DFT results

Compound & Case & Functional & Remark & Radius of the largest void, to the nearest nucleus (at 27% strain) [Å] & Largest lateral slip between neighbouring atoms (at 27% strain) [Å] \\
\hline
Te substituting for Cu at the Σ5 (210)[001] symmetric tilt grain boundary in fcc Cu & one Te atom per 0.14 nm² of boundary, pulled along its normal at 0 K with the lateral lattice held, 30-site bicrystal 3.6 Å across at its narrowest with boundaries 12 Å apart, strain counted from the clean bicrystal's length & DFT-r2SCAN & not fully relaxed & 3.0 & 4.3 \\